r2SCAN+rVV10 with HSE06 band edges run on In3AlAs4 (P-43m), Nb on Al's site, an ordered alloy, in the growth that favours it most, with chemical potentials relative to the elements of -0.91 eV for Nb and -0.49 eV for Al (remark: not checked against measurements) finished: formation energy with Fermi level at valence band top (charge +2) = 1.37 eV, formation energy with Fermi level at valence band top (charge +1) = 1.67 eV, formation energy with Fermi level at valence band top (charge 0) = 2.24 eV, formation energy with Fermi level at valence band top (charge -1) = 4.07 eV, formation energy with Fermi level in mid gap = 2.19 eV
r2SCAN-D4//rev-vdW-DF2 run on gaseous Zn2(C17H32N3)2(Et)2 in the saturated vapor over solid Zn2(C17H32N3)2(Et)2 (C17H32N3 has SMILES CCN(CC)C(=NC1CCCCC1)[N-]C1CCCCC1), molecular crystal, space group P-1 (remark: the same calculation in rev-vdW-DF2 missed its lab check on differences between like compounds; melting and decomposition are ignored; this method overstates metal-organics' vapor pressures, on average over tenfold; a very soft mode may overstate the entropy and pressure) finished: mole fraction (at the temperature where the vapor pressure is 1 Torr) = 0.022
HISS run on H interstitial near the amorphous Al₂O₃/bixbyite In₂O₃(001) interface, amorphous Al₂O₃ layer, 0.6 Å away from interface 2, bonded to 1 oxygen when the charge is +1 and to 2 aluminum when it is -1 (remark: one site in one model; a metastable level in HSE06; its depth differs with its charge; the same calculation in HSE06 missed its lab check) finished: transition level above valence band of bixbyite In2O3 (0/-1) = 2.82 eV
RPBE on r2SCAN geometries run on niobium disilicide (P6₂22), Cr in solid solution, Δμ_i ≤ 0 and vacancy E_f ≥ 0 as the only bounds on the rich limits, no limits from other compounds (remark: not checked against measurements) finished: equilibrium activation energy of diffusion as an interstitial, from its most stable site (Nb-rich) = 3.23 eV, equilibrium activation energy of diffusion as an interstitial, from its most stable site (Si-rich) = 4.61 eV
LAK with a full core hole on r2SCAN geometries run on amorphous In-Zn mixed oxide with a molar In-to-Zn ratio of 2:1, O atom (of a hydroxyl; neighbours In at 2.23 Å (which has 5 O), In at 2.25 Å (5 O), In at 2.29 Å (6 O); H at 0.993 Å; 0.99 Å from the defect) at interstitial H (charge +1; as a hydroxyl; nearest metals Zn at 2.3 Å, In at 2.6 Å, In at 2.7 Å, In at 2.8 Å and In at 3.0 Å), 1 eV broadening, energies calibrated against the measured ZnO peak (remark: such values missed their lab check; a learned potential made the glass) finished: onset of the O K-edge absorption (where the cross-section reaches 0.25 Mb) = 533.44 eV, centroid of the O K-edge absorption (over 528 to 548 eV) = 539.47 eV, peak energy of the O K-edge absorption (1st of 2 peaks) = 536.2 eV, peak energy of the O K-edge absorption (2nd of 2 peaks) = 539.3 eV
r2SCAN meta-GGA run on amorphous In-Ga oxide (In:Ga = 1:1), O atom (bonded to 2 In and 1 Ga; 3.73 Å from the defect) at an O vacancy holding two H (charge 0; as two H on metals; the missing O was bonded to 3 Ga; nearest metals Ga at 1.6 Å, Ga at 2.1 Å, Ga at 2.4 Å, In at 3.3 Å and Ga at 3.4 Å) (remark: such values missed their lab check; a learned potential made the glass; includes a lasting rearrangement of the glass) finished: quadrupole coupling C_Q of ¹⁷O = 4.73 MHz, field-gradient asymmetry η = 0.61
r2SCAN+rVV10 run on bare Ir(100) following sulfur adsorption, 6.8 × 10¹⁴ cm⁻² S added, in-plane supercell area: 1.18 nm2 finished: mean Bader charge before the modification (surface Ir bonded to 2 S of the added atoms) = -0.06 e, mean Bader charge after the modification (surface Ir bonded to 2 S of the added atoms) = 0.13 e, mean length of the intact back bonds to Ir before the modification (surface Ir bonded to 2 S of the added atoms) = 2.673 Å, mean length of the intact back bonds to Ir after the modification (surface Ir bonded to 2 S of the added atoms) = 2.710 Å
HSE06 on r2SCAN geometries run on amorphous phase of In-Ga-Zn-O with 10:1:1 cation stoichiometry, Zn atom (bonded to 4 O; 3.67 Å from the defect) at an O vacancy holding one H (charge +1; as H on metal; the missing O was bonded to 2 In and 1 Ga; nearest metals Ga at 2.0 Å, In at 2.3 Å, In at 2.7 Å, Zn at 3.7 Å and Ga at 3.8 Å) (remark: such values missed their lab check; a learned potential made the glass) finished: quadrupole coupling C_Q of ⁶⁷Zn = -26.9 MHz
RPBE//rev-vdW-DF2 run on reaction Ni(tmeda)Cl2* → Ni(tmeda)Cl* + Cl* on Ni/Si-terminated NiSi(111) precovered with 2.6 N(CH3)2 per nm², 1.54 nm² cell, tmeda: tetramethylethylenediamine (remark: the barrier may be too high, as the path starts above the reactants' lowest state; any barrier to entering the layer is left out; may be bound too weakly, as this method favours another spin) finished: energy of the transition state relative to the gas-phase reactant = 2.64 eV
ωB97M-V/SMD//B3LYP-D4 with 12 explicit outer waters run on [TiF₄(H₂O)₂]/[TiF₄(H₂O)₂]⁻ redox pair in water (remark: the method's mean absolute error on like measurements is 0.19 V) finished: standard reduction potential vs SHE = 0.04 V
optB88-vdW//rev-vdW-DF2 run on reaction Rh(acac)(cod)* + O* → Rh(cyclo[CCH2CH2CHCHCH2CH2CH])(acac)* + OH* on Rh(100), acac: acetylacetonate, cod: 1,5-cyclooctadiene (remark: this method puts whole depositions too far uphill) finished: reaction energy (each species adsorbed separately) = -0.62 eV
DD-PBE0 on HSE06 geometries run on B1 magnesium oxide, Sc–vacancy complex (Sc_Mg–V_O), charge 0, spin 1/2, about C2v symmetry, nucleus: Mg with 5 O at 2.07 to 2.13 Å, 2.94 Å from the atom with the most spin, mean of 2 alike (remark: the isotropic part lacks core polarization) finished: isotropic ²⁵Mg hyperfine coupling a = 2.36 MHz, axial ²⁵Mg hyperfine coupling b (A∥ = a + 2b) = 0.23 MHz